Simulation summary

| compound | space group | case | functional | remark | volume [Å³/atom] |
|---|---|---|---|---|---|
| monoclinic PdAu$_{2}$ | C2/m, No. 12 | - | HSE06 | - | 16.6 |
| ZrTi | P-6m2 | 1 + 1 superlattice | optPBE-vdW | - | 20.5 |
| HgHfF6 | Fm-3m | - | r2SCAN | - | 19.7 |
| monoclinic MgBi$_{2}$F$_{8}$ | C2/m, No. 12 | - | r2SCAN+rVV10 | - | 14.0 |
| tetragonal Rb$_{3}$TlCl$_{4}$ | I4/mmm, No. 139 | +3% biaxial strain in the (100) plane | r2SCAN | - | 37.2 |
| TiCu7 | Fm-3m | - | optB86b-vdW | - | 12.4 |
| tetragonal Y$_{2}$SbSe | P4/mmm, No. 123 | - | MACE-MPA-0 (machine-learned potential) | - | 27.2 |
| InScN2 | I-42d | - | MS1 | - | 15.3 |
| Sc4AsSb2Bi | P2/m | - | SCAN+rVV10 | - | 24.1 |
| tetragonal TiTaPtAl$_{5}$ | P4/mmm, No. 123 | - | r2SCAN | - | 15.6 |
| rhombohedral Sc$_{3}$In$_{3}$GaN$_{7}$ | R3m, No. 160 | +0.5% biaxial strain in the (0001) plane | r2SCAN | - | 11.7 |
| orthorhombic SrCaPd$_{2}$O$_{6}$ | Amm2, No. 38 | - | SevenNet-0+D3(BJ) (machine-learned potential) | doubtful: it relaxed to a cell whose proportions differ from the given one's by over 8% | 11.8 |